Calculated properties

| crystal | symmetry | system | theory | result |
|---|---|---|---|---|
| HfN2SiZr4 | P-6m2 | +2.4% (0001) biaxial strain, out-of-plane dimension fixed | DFT-r2SCAN | mean distance to the nearest neighbour 2.493 Å; shortest distance from N to its first shell of neighbours 2.304 Å; longest distance from N to its first shell of neighbours 2.313 Å |
| Bi2O2Te | I4/mmm | under +4.5% shear between [100] and [001] | DFT-HSE06 | mean distance to the nearest neighbour 2.506 Å; shortest distance from Te to its first shell of neighbours 3.330 Å; longest distance from Te to its first shell of neighbours 4.400 Å |